Simulation summary

| formula | space group | system | method | result |
|---|---|---|---|---|
| Cs₃SeS₄ | C2 | - | r2SCAN+rVV10 | volume 33.1 Å³ per atom |
| W₅Sc₂B₇ | Cmcm | - | r²SCAN | volume 10.8 Å³ per atom |
| Zr₂TeI₂ | P6₃/mmc | - | rev-vdW-DF2 | net magnetic moment 0.00 μB per atom |
| Mg₃Se₂S | Cc | (133̄) slab | r²SCAN | surface energy 0.58 J/m² |
| Mg3AlV8O16 | P-4m2 | - | r²SCAN | largest atomic moment 1.64 μB; magnetisation 0.20 T; lead of parallel spins over the best other order -57 meV per magnetic atom |
| BeCdTe₂ | P4̄m2 | - | r²SCAN | density 5.48 g/cm³; energy above competing phases 62 meV/atom; cohesive energy 2.81 eV/atom |
| Rb6Ta5V5O28 | Pm | - | HSE | calculated band gap 3.36 eV |
| Al2HfO5 | Cmcm | - | r²SCAN | net magnetic moment 0.00 μB per atom |